Simulation summary

With transition-state theory on HSE06-D3(BJ)//r²SCAN+rVV10 (no better than guessing on published processes), we obtain for the initial uptake of bis(ethylcyclopentadienyl)ruthenium after the inhibitor (dimethylamino)trimethylsilane (100 Pa; a full layer wherever it stays) on Si(100)-(2×1), with one OH and one H on each dimer, and every OH on the same side of the row versus methylated amorphous SiO2 (a model of SiOCH), with 2.8 Si-CH3 and 1.4 OH per nm² (precursor pressure at the surface 10 Pa) (remark: r2SCAN+rVV10 missed its lab check on sticking probabilities; first steps on ideal surfaces, not a film's selectivity; one patch of a glass that a learned potential made; the slab may have a lower form; this approach missed its lab check on selectivity; uptake on hydroxylated Si may be too low) a log10 of the uptake rate on hydroxylated Si over that on SiOCH (150 °C) of -53.7, a log10 of the uptake rate on hydroxylated Si over that on SiOCH (250 °C) of -44.7 and a log10 of the uptake rate on hydroxylated Si over that on SiOCH (350 °C) of -38.1.